Computed values

Task: estimate the r2SCAN result for Zr5NiSn3 (P6_3/mcm).
Answer: Re εr at 633 nm wavelength 6.7 and ε″(633 nm) 17

Task: estimate the r2SCAN+rVV10 result for Y8PtTe4Se3 (R-3m).
Answer: Re εr at 633 nm wavelength 1.6 and ε″(633 nm) 6.4

Task: estimate the r2SCAN result for Y3MgCo2 (P4/mmm).
Answer: Re εr at 633 nm wavelength 4.5 and ε″(633 nm) 18

Q: What does r2SCAN give for V5Sb (Cmmm)?
A: The net spin moment μS from a spin-orbit calculation is 0.66 μB per formula unit.

Task: estimate the r2SCAN result for Sr2AgZn6Al (C2/m).
Answer: Drude plasma energy ħΩ_p 3.68 eV, Fermi velocity vF (rms) 4.90 ×10⁵ m/s, electrical resistivity times electron MFP 19.8 ×10⁻¹⁶ Ω m², smallest intraband plasma frequency 2.62 eV, largest principal value of ωp 4.64 eV and product of resistivity and electron mean free path along the most favourable axis 13.7 ×10⁻¹⁶ Ω m²

Task: estimate the HSE06 result for CeCdPa2O8 (I-4m2).
Answer: theoretical Eg 3.36 eV

Q: What does r2SCAN give for Y2NpN4 (Pbam)?
A: The electron DOS mass mde is 2.8 m_e, the effective density of states at the conduction band edge at 300 K is 1.2e+20 per cm³, the spacing of the two lowest conduction bands in the spin channel of the CBM is 0.00 eV, the mh* is 6.6 m_e, the mdh* is 7.9 m_e and the effective density of states in the valence band at 300 K is 5.6e+20 per cm³.

Task: estimate the r2SCAN result for ScHfSn (P4/nmm).
Answer: second-order elastic constant C11 121 GPa, second-order elastic constant C12 89.7 GPa, second-order elastic constant C13 46.6 GPa, second-order elastic constant C33 184 GPa, second-order elastic constant C44 40.1 GPa and second-order elastic constant C66 59.1 GPa

Task: estimate the r2SCAN result for La2Ir3Ge5 (Ibam).
Answer: number of electrons in occupied 5d states per La atom 2.2, centre of gravity of the occupied La 5d states with respect to the Fermi energy -2.96 eV, number of electrons in occupied 4f states per La atom 0.2, centre of gravity of the occupied La 4f states with respect to the Fermi energy -2.04 eV, number of electrons in occupied 5d states per Ir atom 8.0 and centre of gravity of the occupied Ir 5d states with respect to the Fermi energy -3.08 eV

Task: estimate the r2SCAN+rVV10 result for CsBSe2 (C2/c).
Answer: average Cs Bader charge 0.81 e, average B Bader charge 0.83 e and average Se Bader charge -0.82 e

Task: estimate the r2SCAN+SOC result for C7H15NO3 (P2_1).
Answer: SOC-induced valence-band spin splitting 0.00 meV and spin-splitting energy ΔE (CB) 0.00 meV

Q: What does r2SCAN+rVV10 give for CaInSb (Cmcm)?
A: The NN In–In separation is 2.80 Å, the dNN(In–Sb) is 2.91 Å and the dNN(Ca–Sb) is 3.17 Å.

Task: estimate the r2SCAN result for D03 V3Ga.
Answer: net magnetization 0.00 μB per atom

Q: What does r2SCAN+SOC give for Sn2Nb2O7 (C2/m)?
A: The SOC-induced valence-band spin splitting is 0.00 meV, the valence-band spin-splitting constant is 0.00 eV Å, the spin-splitting energy ΔE (CB) is 0.00 meV and the spin-splitting coefficient α for conduction electrons is 0.00 eV Å.

Task: estimate the r2SCAN result for SrRhSbO6 (P312).
Answer: average on-site plus induced spin moment μs per Rh 2 μB

Q: What does r2SCAN give for Y2Ag2In3 (C2/m)?
A: The ρλ along the worst axis is 27.3 ×10⁻¹⁶ Ω m².

Task: estimate the r2SCAN result for Sc6ReO12 (R-3).
Answer: number of electrons in occupied 3d states per Sc atom 1.2, Sc 3d-band center vs. VBM (occupied states) -4.42 eV, number of electrons in occupied 5d states per Re atom 4.0, Re 5d-band center vs. VBM (occupied states) -6.05 eV, number of electrons in occupied 2p states per O atom 4.9 and O 2p-band center vs. VBM (occupied states) -4.06 eV

Q: What does r2SCAN+rVV10 give for LaIrIn2Bi (P4/mmm)?
A: The ε″ (interband, 3 eV) is 13 and the ε″ (interband, 5 eV) is 7.5.

Q: What does r2SCAN+rVV10 give for AcInTe2 (R-3m)?
A: The dNN(Ac–Te) is 3.33 Å and the dNN(In–Te) is 3.46 Å.

Q: What does r2SCAN+rVV10 give for Ba2InGa2As4 (C2/m)?
A: The average interband contribution to Im(ε) in the 800–2500 nm range is 9.3.

Q: What does HSE06 give for BiBO3 (Pna2_1)?
A: The theoretical Eg is 4.82 eV.

Q: What does r2SCAN+rVV10 give for Sc5Te6 (C2/m)?
A: The ε″ (interband, 0.5 eV) is 28, the ε″ (interband, 0.75 eV) is 7.0, the ε″ (interband, 1 eV) is 3.1, the ε″ (interband, 1.25 eV) is 2.2, the ε″ (interband, 1.5 eV) is 3.1 and the ε″ (interband, 2 eV) is 4.4.

Task: estimate the r2SCAN result for KSb(SO4)2 (P2_1/c).
Answer: E(VB) − E(VB−1) 0.00 eV

Task: estimate the r2SCAN result for SrNi9Zn4 (I4/mcm).
Answer: NN Ni–Ni separation 2.38 Å, dNN(Ni–Zn) 2.43 Å and dNN(Sr–Zn) 3.28 Å